Computed values

Task: estimate the PBE0-D3(BJ) result for the gas-phase reaction NbF4(OtBu) → NbF4 + OtBu (remark: not checked against measurements).
Answer: reaction enthalpy for bond cleavage at 298 K 383.6 kJ/mol and entropy change of the reaction at 298 K and 1 bar 178 J/(mol K)

Q: What does rev-vdW-DF2 give for an adlayer of Cp on Al-terminated Al3Ta(110) (slab cell with a surface area of 1.4 nm²) (remark: not checked against measurements; a forced packing, past saturation)?
A: The average formation energy per adsorbate at a coverage of 5.0 nm⁻², relative to gas-phase CH4 and H2 is 5.95 eV.

Q: What does rev-vdW-DF2 give for the reaction Ru(PhEt)(chd)* + O* → Ru(cyclo[C(CHCH3)CHCHCHCHCH])(chd)* + OH* on Ru(0001) precovered with 7.5 O per nm² (1.59 nm² cell, PhEt: ethylbenzene, chd: 1,3-cyclohexadiene)?
A: The TS C···H distance (bond cleavage) is 1.53 Å, the H···O distance in the TS geometry (bond making) is 1.12 Å, the magnitude of the imaginary frequency at the transition state in the rigid-slab approximation is 891 cm⁻¹, the net QTAIM charge on the adsorbate in the transition state is -0.06 e and the ZPVE correction to the forward barrier height is -0.10 eV.

Q: What does B2GP-PLYP-D3(BJ)//ωB97X-D3(BJ) give for the gas-phase ion-pair formation e⁻ + HfCpMe2 → HfCpMe⁺ + CH3⁻ + e⁻ (remark: not checked against measurements)?
A: The Eth (thermochemical, 0 K) is 9.15 eV.

Task: estimate the rev-vdW-DF2 result for the conversion of adsorbed Co(CH3)Cl and adsorbed hydrogen into adsorbed CoCl and adsorbed CH4 on Al/Co-terminated CoAl(110) (remark: this method missed its lab check; the saddle is only one stage's, and another may be higher; DFT didn't follow the whole path).
Answer: barrier height from the separately adsorbed reactants 0.62 eV

Q: What does HSE06 ΔSCF on r²SCAN+rVV10 geometries give for a surface Hf atom (bonded to 6 O, and to N of the adsorbate; 1.8 Å below the adsorbate-free surface's top heavy atom) beside the adsorbed product of the step O-Hf(C5H5)(NMe2)2* + H2O → O-Hf(C5H5)(NMe2)(OH)* + HNMe2 (earlier: HfCp(NMe2)3 binds at O-H and loses NMe2 as HNMe2) on hydroxyl-covered monoclinic HfO2(-111) with OH densities of 2.3 nm⁻² (terminal) and 2.3 nm⁻² (bridging) (θ = 0.76 nm⁻²) (remark: its lab check passed, but had no case like this; its calibration, in a metal, may not carry over; the product may have lower forms; less sure for a transition metal in a compound)?
A: The binding energy Eb of the hafnium 4f7/2 level with respect to the vacuum level of the surface without adsorbates (calibrated to one measured line) is 21.35 eV.

Task: estimate the r²SCAN+rVV10 on rescaled rev-vdW-DF2 geometries result for Ru in place of one Si atom 3.1 Å below the Si-terminated C54-TiSi2(111) surface (axes a < b < c) (remark: the same calculation in rev-vdW-DF2 missed its lab check on pure metals; the clean surface is partly reconstructed).
Answer: E_f(Ru_Si) with respect to solid Ru and Si 0.59 eV and segregation energy ΔE_seg referenced to a like site 4.4 Å beneath the surface (negative values favour this site) -0.46 eV

Q: What does DFT-r2SCAN give for C at the Mo(110)/Si-terminated 3C-SiC(111) coincidence interface (most stable interstitial site, 0.84 nm² per solute atom, 6:5 coincidence of surface unit cells, 19.5° in-plane rotation, strain in SiC of 2.3% and 0.2%) (remark: not checked against measurements; an idealized interface, with no sites tried inside the SiC)?
A: The solute segregation energy, referenced to an interstitial site in bulk Mo (negative values favour segregation) is -1.55 eV.